low-cristobalite SiO2(101) carrying 4.9 Si-H moieties per nm², reaction aniline → NHPh* + H* (by N-H scission, opening one of the surface's Si-O bonds), slab cell with a surface area of 1.63 nm² by r2SCAN+rVV10 (remark: not checked against measurements) → energy of the adsorbed products relative to the separated reactants 0.93 eV
dissociation of adsorbed NH into adsorbed H and N on Ir(211) by RPBE//rev-vdW-DF2 (remark: not checked against measurements) → reaction energy relative to isolated adsorbed species, without coadsorbate interactions -0.13 eV
the reaction Ti(cyclo[CCHCHCHCHCH])* → Ti* + cyclo[CCHCHCHCHCH]* on Si-terminated TiSi(210) (axes b < c < a) by rev-vdW-DF2 (remark: this method puts whole depositions too far uphill) → reaction energy relative to isolated adsorbed species, without coadsorbate interactions 1.95 eV
surface reaction H2* + Br* → HBr* + H* on the Si-terminated tetragonal MoSi2(112) surface by RPBE//rev-vdW-DF2 (remark: not checked against measurements) → reaction energy relative to isolated adsorbed species, without coadsorbate interactions 0.83 eV
HfO2 with an amorphous structure, reaction Hf-O + H2 → Hf-H + H-O of one molecule with one Hf-O bond, 3-bond average, typical sites by r2SCAN on r2SCAN+rVV10 geometries (remark: the same calculation in r2SCAN+rVV10 missed its lab check on reaction energies; a learned potential made the glass; the search is unsure in glasses with a metal; at some sites the attacked bond doesn't fully break) → product-state energy with the free molecule plus empty glass as the zero of energy (negative = more stable) 2.00 eV
conversion of adsorbed CH3C(O)CHC(CH2)O and adsorbed oxygen into adsorbed CH2C(O)CHC(CH2)O and adsorbed OH on Ru(10-11) by RPBE//rev-vdW-DF2 (remark: not checked against measurements) → reaction energy relative to isolated adsorbed species, without coadsorbate interactions 0.31 eV
the reaction Ti(N(CH3)2)4* → Ti(N(CH3)2)3* + N(CH3)2* on Si-terminated C49-TiSi2(021) (axes a < c < b) by RPBE//rev-vdW-DF2 (remark: this method puts whole depositions too far uphill) → reaction energy relative to isolated adsorbed species, without coadsorbate interactions -1.08 eV
bare Cu(111) slab, reaction C2H5S* → C2H5* + S* at a full inhibitor layer of ethanethiol (bound by EtSH → C2H5S* + ½ H2; 6.1 per nm²), slab cell with a surface area of 1.48 nm² by optB88-vdW//r2SCAN+rVV10 (remark: r2SCAN+rVV10 missed its lab check on layers' densities and losses; the products may lie far above their lowest places) → heat of reaction at the DFT energy level (ΔE), to adsorbed products 0.44 eV
reaction Rh(C2H4)2(Cp)* + O* → Rh(cyclo[CCHCHCHCH])(C2H4)2* + OH* on Rh(111) by rev-vdW-DF2 (remark: this method puts whole depositions too far uphill) → reaction energy relative to isolated adsorbed species, without coadsorbate interactions -1.45 eV
*AlBrCl → *AlCl + *Br on the Al/Sc-terminated Al3Sc(111) facet by r2SCAN+rVV10//rev-vdW-DF2 (remark: this method puts whole depositions too far uphill) → reaction energy relative to isolated adsorbed species, without coadsorbate interactions -0.22 eV
bare W(110), reaction MoOF4 → MoF4* + O* at a full inhibitor layer of acetylacetone (enol) (bound by Hacac → C5H7O2* + ½ H2; 2.7 per nm²), 1.48 nm² cell by rev-vdW-DF2//r2SCAN+rVV10 (remark: not checked against measurements) → energy of the adsorbed products relative to the separated reactants -0.77 eV
transfer of one H atom from adsorbed cyclo[CH2CH2CH2CHCH] to the surface, giving cyclo[CH2CH2CHCHCH]*, on the aluminum-terminated (110) facet of Al3Ti by RPBE//rev-vdW-DF2 (remark: not checked against measurements) → reaction energy relative to isolated adsorbed species, without coadsorbate interactions 0.51 eV
Si3N4 with an amorphous structure, reaction Si-N + H2S → Si-SH + H-N of one molecule with one Si-N bond, at one 1.65 Å bond selected for low transition-state and product energies, attacked Si coordinated by 4 N, leaving N by 3 Si, Si–N–Si angles of 118° and 132° to the breaking bond by r2SCAN+rVV10 (remark: this method missed its lab check on reaction energies; a learned potential made the glass; the molecule splits at another bond first; the attacked bond doesn't fully break) → product-state energy with the free molecule plus empty glass as the zero of energy (negative = more stable) 0.36 eV
CO_ads → C_ads + O_ads on Mo(110) (O precoverage 10.7 nm⁻²), lateral cell area: 1.12 nm² by rev-vdW-DF2 (remark: not checked against measurements; the layer has a lower arrangement that the search missed) → reaction energy relative to isolated adsorbed species, without coadsorbate interactions -1.48 eV
Si0.5Ge0.5(100)-(2×1), with one H on each dimer atom, etch step (*Ge)2(*SiH)GeH + F2(g) → (*Ge)2GeHF + *SiHF (F2 breaking the Ge-Si dimer bond), 1.22 nm² cell by RPBE//r2SCAN+rVV10 (remark: not checked against measurements; one random arrangement of the alloy) → reaction energy referenced to the separated reactants -6.24 eV, reaction energy from the separated reactants to the product, at the best site found -6.37 eV
surface reaction CH3CH2CHC* → CH3CHCHC* + H* on the Al-terminated γ-TiAl(110) surface by rev-vdW-DF2 (remark: not checked against measurements) → reaction energy relative to isolated adsorbed species, without coadsorbate interactions -0.13 eV
Si(110) with H termination away from the reaction site, reaction CH3* + H* → CH4(g) (recombinative desorption) at two bonded surface atoms (Si-CH3 and Si-H), lateral cell area of 1.25 nm² by HSE06-D3(BJ)//r2SCAN+rVV10 with a ωB97M-V cluster correction (remark: not checked against measurements) → E_rxn to fully separated products 2.00 eV, reaction energy ΔE before by-product desorption, products adsorbed 1.81 eV, desorption energy of the gaseous product 0.19 eV
amorphous TiO2 with 4.1 OH/nm², reaction Ru(tmm)(CO)3 → Ru(tmm)(CO)2* + CO (Ru(tmm)(CO)3 = tricarbonyl(trimethylenemethane)ruthenium), slab cell with a surface area of 1.46 nm² by optB88-vdW//r2SCAN+rVV10 (remark: not checked against measurements; one patch of a glass that a learned potential made) → energy of the adsorbed products relative to the separated reactants 0.34 eV, reaction energy from the separated reactants to the separated products 0.67 eV, reaction energy from the separated reactants to the separated products, with the surface annealed 0.61 eV, desorption energy of the gaseous by-product 0.34 eV
*Mo(NH3)(CO) → *Mo(NH3) + *CO on β-Mo2N(001) (Mo/N-terminated) by r2SCAN+rVV10//rev-vdW-DF2 (remark: this method puts whole depositions too far uphill) → reaction energy relative to isolated adsorbed species, without coadsorbate interactions 0.31 eV
the reaction CH3C(CH)OH* → CH2C(CH)OH* + H* on Ni(111) by r2SCAN+rVV10//rev-vdW-DF2 (remark: not checked against measurements) → reaction energy relative to isolated adsorbed species, without coadsorbate interactions -0.21 eV
Al2O3 with an amorphous structure, reaction Al-O + HCl → Al-Cl + H-O of one molecule with one Al-O bond, a single typical 1.83 Å bond between the attacked Al (bound to 5 O) and the leaving O (bound to 3 Al, angles to the bond 98° and 107°) by PBE0-D3(BJ) on r2SCAN+rVV10 geometries (remark: the same calculation in r2SCAN+rVV10 missed its lab check on reaction energies; a learned potential made the glass; other bonds change too; the search is unsure in glasses with a metal; the molecule falls apart with no barrier; the attacked bond doesn't fully break) → product-state energy with the free molecule plus empty glass as the zero of energy (negative = more stable) 3.36 eV
reaction Al(Me-amd)Cl* → Al(Me-amd)* + Cl* on Al-terminated RuAl(100), Me-amd: N,N'-dimethylacetamidinate by r2SCAN+rVV10//rev-vdW-DF2 (remark: this method puts whole depositions too far uphill) → reaction energy relative to isolated adsorbed species, without coadsorbate interactions 0.40 eV
SiH3N(C(CH3)(NCH(CH3)2))(CH(CH3)2)* → SiH2N(C(CH3)(NCH(CH3)2))(CH(CH3)2)* + H* on the Co/Si-terminated CoSi(100) surface by optB88-vdW//rev-vdW-DF2 (remark: not checked against measurements) → reaction energy relative to isolated adsorbed species, without coadsorbate interactions -0.20 eV
the reaction cyclo[CH2CH2CH2CH2CH2]* → cyclo[CH2CH2CH2CH2CH]* + H* on Al/Rh-terminated RhAl(110) by RPBE//rev-vdW-DF2 (remark: not checked against measurements) → reaction energy relative to isolated adsorbed species, without coadsorbate interactions 0.69 eV